[r2SCAN] Hf4CP (I41md): mean density of states in a window of roughly ±0.4 eV centred on E_F = 0.423 states/eV per atom
[PBEsol+DMFT] Fe3Al2 (Fdd2): maximum long-time d-shell magnetic moment in the paramagnetic phase = 1.309 Bohr magnetons, max. instantaneous d moment = 2.088 Bohr magnetons, quasiparticle mass enhancement factor m*/m_b = 2.933
[HSE06] Mg3PbZn2S6 (P1): calculated E_g (direct) = 3.134 eV
[PET-MAD-S 1.6 (machine-learned potential)] BiPTe2S4 (P1), at 8 GPa: atomic volume = 22.2 Å3/atom
[AM05] BiSF (P4/nmm): calculated VBM–CBM gap = 1.66 eV
[WC] CuGeF6 (R-3) (remark: doubtful: it includes the strain energy of another functional's geometry): E_f = -2.01 eV/atom
[PBEsol] Rh3NiAl6 (Amm2): calculated VBM–CBM gap = 0.00 eV
[r2SCAN] UBi2O6 (P-3m1), +0.5% biaxial strain in the (0001) plane: atomic volume = 14.0 Å3/atom
[PBEsol] SrSbVO5 (P-1), -2% biaxial strain in the (100) plane: calculated VBM–CBM gap = 1.93 eV
[rev-vdW-DF2] Hf2Zr2S7Se (P3m1): calculated VBM–CBM gap = 0.34 eV
[WC] ScAlO3 (R-3c): E_f = -3.27 eV/atom
[TASK] BeCd3SeTe3 (Amm2): calculated E_g (direct) = 2.248 eV
[MACE-MPA-0 (machine-learned potential)] LaScOS2 (P4/nmm) (remark: without LO-TO splitting): maximum zone-center phonon frequency (no LO-TO splitting) = 532 cm⁻¹
[PET-OMat-S (machine-learned potential)] Al7P2As3N2 (R3m): E_f = -0.49 eV/atom
[M06-SX] Ba2IrAu (R3m): mean carrier speed at the Fermi energy = 4.450 10⁵ m/s
[r2SCAN] Zr3TiO8 (P-43m), -1.2% biaxial strain in the (001) plane: strain energy = 4.661 meV atom⁻¹, average in-plane normal stress (+ tensile, − compressive) = -5.485 GPa
[HSE06] NaYbSe2 (P63/mmc) (remark: 4f levels left out): calculated E_g (direct) = 3.460 eV
[r2SCAN] TaCu4Al3 (P4/mmm): calculated VBM–CBM gap = 0.00 eV
[r2SCAN+rVV10] Sn2SeTe (Pmn21), on the lattice of Ge2SeTe: avg. NN distance r_NN = 2.801 Å, mean distance between the tin site and the 3 closest atoms = 2.821 Å
[SevenNet-0 (machine-learned potential)] Sn5SSe4 (C2/m): shear modulus (VRH average) = 19.20 GPa, Young's modulus E in the Hill approximation = 50.95 GPa, VRH Poisson's ratio = 0.327, longitudinal acoustic velocity (polycrystalline average) = 3.604 km s⁻¹, v_t (polycrystal) = 1.829 km s⁻¹, elastic Debye temperature θ_D = 202.9 K
[PBEsol] Al5Ga3N4As4 (Cm) (remark: without LO-TO splitting): maximum zone-center phonon frequency (no LO-TO splitting) = 607 cm⁻¹
[PBEsol] Al5Sb3Te3 (Pmm2), +1.5% biaxial strain in the (001) plane, other dimensions held: calculated E_g (direct) = 0.743 eV
[OFR2] V6PdPt (Pm-3): atomic volume = 13.5 Å3/atom
[SevenNet-0 (machine-learned potential)] Ba4NiAgO8 (Cmmm): incompressibility = 69 GPa